Simulation summary

C on Si's site next to interstitial H in β-Si3N4 (P63/m) (net spin 1 μB at charge 0 and 0 μB at charge -1, in a metastable form at charge -1) was studied in DFT (r2SCAN) (remark: one charge is never the lowest (negative U); it has rearranged away from the named sites; such energies were too low in their lab check), where its vertical emission energy for radiative electron capture at charge state 0 equals 0.49 eV, its vertical excitation energy from the defect level to the CBM, initial charge state -1 equals 3.79 eV, its vertical emission energy for radiative capture of a hole by the defect in charge state -1 equals 1.19 eV and its E_opt (vertical), hole photoionization to the valence band from charge 0 equals 4.50 eV.
Silver on the hafnium site in monoclinic hafnium oxide (P21/c) (net spin 0 μB at charge -1 and 1 μB at charge -2) was studied in HISS (remark: such values missed their lab check), where its vertical emission energy for radiative electron capture at charge state -1 equals 2.71 eV and its vertical excitation energy from the defect level to the CBM, initial charge state -2 equals 5.45 eV.
A substitutional rhodium atom in Si (silicon) (net spin 1 μB at charge 0 and 0 μB at charge -1) was studied in DD-r2SCAN (remark: such values missed their lab check), where its vertical emission energy for radiative electron capture at charge state 0 equals 0.06 eV, its vertical excitation energy from the defect level to the CBM, initial charge state -1 equals 0.42 eV, its vertical emission energy for radiative capture of a hole by the defect in charge state -1 equals 0.73 eV and its E_opt (vertical), hole photoionization to the valence band from charge 0 equals 1.09 eV.
Within HISS, Os on Zr's site in monoclinic ZrO2 (P21/c) (net spin 2 μB at charge 0 and 1 μB at charge -1) (remark: the host also self-traps holes; such values missed their lab check) is found to have a vertical emission energy for radiative capture of a hole by the defect in charge state -1 of 3.16 eV and an E_opt (vertical), hole photoionization to the valence band from charge 0 of 5.02 eV.
A gallium-on-nitrogen antisite in GaN (gallium nitride) (net spin 3 μB at charge +1 and 2 μB at charge 0) was studied in hybrid DFT (HSE06) (remark: such energies were too low in their lab check), where its vertical emission energy for radiative electron capture at charge state +1 equals 0.48 eV, its vertical excitation energy from the defect level to the CBM, initial charge state 0 equals 1.63 eV, its vertical emission energy for radiative capture of a hole by the defect in charge state 0 equals 1.58 eV and its E_opt (vertical), hole photoionization to the valence band from charge +1 equals 2.73 eV.
Within DD-r2SCAN, B on Si's site next to a vacancy of Si in 4H-SiC (P63mc) (on the hexagonal site of Si and the hexagonal site of Si, net spin 3 μB at charge -2 and 2 μB at charge -3, in a metastable form at charge -3) (remark: the spin is unsure; the pair isn't bound at some charges; such values missed their lab check) is found to have a vertical emission energy for radiative electron capture at charge state -2 of 0.25 eV, a vertical excitation energy from the defect level to the CBM, initial charge state -3 of 0.97 eV, a vertical emission energy for radiative capture of a hole by the defect in charge state -3 of 2.53 eV and an E_opt (vertical), hole photoionization to the valence band from charge -2 of 3.25 eV.
Within hybrid DFT (HSE06), arsenic on the silicon site in α-quartz silica (net spin 0 μB at charge +1 and 1 μB at charge 0) (remark: one charge is never the lowest (negative U); such energies were too low in their lab check) is found to have a vertical emission energy for radiative electron capture at charge state +1 of 0.97 eV, a vertical excitation energy from the defect level to the CBM, initial charge state 0 of 6.21 eV, a vertical emission energy for radiative capture of a hole by the defect in charge state 0 of 1.62 eV and an E_opt (vertical), hole photoionization to the valence band from charge +1 of 6.85 eV.
Within HISS, phosphorus on the oxygen site in sapphire (alumina) (net spin 1 μB at charge 0 and 0 μB at charge -1) (remark: such values missed their lab check) is found to have a vertical emission energy for radiative electron capture at charge state 0 of 3.14 eV, a vertical excitation energy from the defect level to the CBM, initial charge state -1 of 5.63 eV, a vertical emission energy for radiative capture of a hole by the defect in charge state -1 of 3.82 eV and an E_opt (vertical), hole photoionization to the valence band from charge 0 of 6.31 eV.
Within hybrid DFT (HSE06), an oxygen–zinc divacancy (V_O–V_Zn) in InGaZnO4 (IGZO) (P2/m) (with its cations ordered, on the O site with 2 Ga + 2 Zn neighbours at a mean 1.99 Å, net spin 1 μB at charge +1 and 0 μB at charge 0) (remark: one charge is never the lowest (negative U); such energies were too low in their lab check) is found to have a vertical emission energy for radiative electron capture at charge state +1 of 1.37 eV and an E_opt (vertical), hole photoionization to the valence band from charge +1 of 1.65 eV.
Within hybrid DFT (HSE06), a substitutional yttrium atom in Ge (germanium) (net spin 0 μB at charge +1 and 1 μB at charge 0) (remark: it has rearranged away from the named sites; one charge is never the lowest (negative U); such energies were too low in their lab check) is found to have a vertical emission energy for radiative electron capture at charge state +1 of 0.70 eV, a vertical excitation energy from the defect level to the CBM, initial charge state 0 of 0.78 eV and an E_opt (vertical), hole photoionization to the valence band from charge +1 of 0.09 eV.
Al on La's site in hexagonal La2O3 (P-3m1) (net spin 0 μB at charge 0 and 1 μB at charge -1) was studied in hybrid DFT (HSE06) (remark: depends on the cell's size; the host also self-traps holes; such energies were too low in their lab check), where its vertical emission energy for radiative capture of a hole by the defect in charge state -1 equals 3.76 eV.
Within DFT (r2SCAN), Ni on Si's site in zinc-blende SiGe (F-43m) (an ordered alloy, net spin 1 μB at charge -1 and 2 μB at charge -2) (remark: the spin is unsure; such energies were too low in their lab check) is found to have a vertical emission energy for radiative electron capture at charge state -1 of 0.07 eV, a vertical excitation energy from the defect level to the CBM, initial charge state -2 of 0.21 eV, a vertical emission energy for radiative capture of a hole by the defect in charge state -2 of 0.57 eV and an E_opt (vertical), hole photoionization to the valence band from charge -1 of 0.70 eV.
Within hybrid DFT (HSE06), copper on the hafnium site in ordered Hf0.5Zr0.5O2 (Pc) (net spin 3 μB at charge 0 and 2 μB at charge -1) (remark: the same atoms are lower as another defect; the spin is unsure; such energies were too low in their lab check) is found to have a vertical emission energy for radiative electron capture at charge state 0 of 3.41 eV.
Within DD-r2SCAN, interstitial Ga in β-Ga2O3 (C2/m) (net spin 1 μB at charge +2 and 0 μB at charge +1) (remark: one charge is never the lowest (negative U); such values missed their lab check) is found to have a vertical emission energy for radiative electron capture at charge state +2 of 0.11 eV and a vertical excitation energy from the defect level to the CBM, initial charge state +1 of 2.62 eV.